DFT results

Mg$_2$RhB$_6$ (Pbam, No. 55), (231) face
functional: DFT-r2SCAN
surface energy per unit area: 2.01 J/m^2

Li3CuGa2Al2Ge8N16 (P1)
functional: DFT-r2SCAN
E$_{compound}$ − E$_{competing}$ phases: 14 meV per atom